compound & space group & system & theory & formation energy [eV per atom] \\
\hline
Cu$_{5}$LaSi & Cmcm, orthorhombic & - & r²SCAN & -0.21 \\
Ag$_{2}$Be$_{2}$S$_{5}$Sn & C2, monoclinic & - & r²SCAN+rVV10 & -0.60 \\
I$_{2}$SiY$_{2}$ & P-3m1, trigonal & - & r²SCAN & -1.35 \\
Al$_{2}$B & P2$_{1}$/c, monoclinic & - & r²SCAN & -0.01 \\
BiFe$_{3}$O$_{6}$ & Pc, monoclinic & - & r²SCAN+U & -1.59 \\
HfO$_{5}$Ti$_{3}$ & P3, trigonal & - & r²SCAN+U & -2.88 \\
NiPd2F6 & Pbcn & - & r²SCAN+U & -1.70 \\
SbSc$_{2}$Te$_{5}$ & P3m1, trigonal & - & r²SCAN+rVV10 & -0.86 \\
Li8SiSe6 & I-4 & - & HSEsol & -1.22 \\
O$_{3}$STe$_{2}$ & P-6m2, hexagonal & - & r²SCAN+rVV10 & -0.47 \\
BaGa$_{2}$O$_{6}$Ti & P-31m, trigonal & - & r²SCAN & -2.60 \\
AlSb$_{3}$Zn$_{3}$ & C2, monoclinic & - & r²SCAN+rVV10 & -0.07 \\
Ca11Fe2O14 & P-3m1 & - & r²SCAN+U & -2.99 \\
As$_{2}$GeSe$_{5}$ & P1, triclinic & non-spin-polarized & r²SCAN+rVV10 & -0.14 \\
Ga$_{2}$O$_{5}$Ta & Pc, monoclinic & - & r²SCAN & -2.43 \\
Al$_{3}$LuO$_{6}$ & Pna2$_{1}$, orthorhombic & - & r²SCAN & -3.35 \\